DFT results

HfS3 (P21/m), free-standing 2D crystal, 2 monolayers by DFT-LDA => ionization potential (IP) 5.9 eV